Simulation summary

r2SCAN gives ordered MnTe0.5Se0.5 (R-3m) a magnetisation μ_0M computed with the r²SCAN functional of 0.00 T.

r2SCAN predicts that Rb2ReI2Cl4 (I4/m) has a magnetisation μ_0M computed with the r²SCAN functional of 0.00 T.